First-principles data

At the rev-vdW-DF2 level, the surface reaction SiH3N(CH3)2* → SiH2N(CH3)2* + H* on silicon-terminated CoSi2(111) precovered with 3.6 N(CH3)2/nm² (lateral cell area: 1.12 nm²) shows a Si-H bond length in the transition state (breaking bond) of 1.97 angstrom, a ν‡ (magnitude of the imaginary frequency, fixed slab) of 515 cm^-1, a net Bader charge of the adsorbate at the transition state of -0.37 e and a zero-point energy contribution to the forward activation barrier of -0.06 eV.
According to rev-vdW-DF2, the reaction Si2H6* → SiH3SiH2* + H* on Si-terminated C54-TiSi2(111) precovered with 5.9 I per nm² (1.36 nm² cell) (remark: the layer has a lower arrangement that the search missed; the surface itself rearranges; the layer rearranges into a higher form than its reference, and a lower one may exist) has a Si-H bond length in the transition state (breaking bond) of 1.84 angstrom, a ν‡ (magnitude of the imaginary frequency, fixed slab) of 448 cm^-1, a net Bader charge of the adsorbate at the transition state of -0.23 e and a zero-point energy contribution to the forward activation barrier of -0.08 eV.